First-principles data

We ran DFT (r2SCAN) on a neutral S vacancy in hexagonal rubidium scandium sulfide RbScS₂ in P6₃/mmc (S-rich growth conditions) and found that its ΔEf is 4.7 eV.

When monoclinic barium lead tantalum oxide Ba₅PbTa₃₆O₉₆ in C2 is calculated with DFT (r2SCAN), the average volume per atom is 13 Å³ per atom.

When hexagonal tantalum tungsten nitride TaW₄N₆ in P6₃/mcm is calculated with DFT (r2SCAN), the average volume per atom is 11 Å³ per atom.

We ran DFT (r2SCAN) on monoclinic rubidium tetratitanate (Rb₂Ti₄O₉) in C2/m and found that its ρ is 4.01 g cm⁻³, its decomposition energy (negative if stable) is -7 meV/atom and its cohesive energy (E_coh) is 6.16 eV atom⁻¹.